| Crystal | Space group | Theory | Hydrostatic bulk modulus [GPa] |
|---|---|---|---|
| AlCu2Y5 | I4/mcm | r²SCAN | 57.0 |
| Al3MoZr2 | R-3m | r²SCAN | 137 |
| Hf2SeS3 | P-3m1 | r2SCAN+rVV10 | 28.4 |
| C15b MgNi4Y | - | r²SCAN | 132 |
| Ti2S3 (titanium sesquisulfide) | Cc | r²SCAN | 81.0 |
| Ba2IrPdSr6 | Fm-3m | r²SCAN | 20.1 |
| α-Hg2O7Te2 | - | r²SCAN | 84.1 |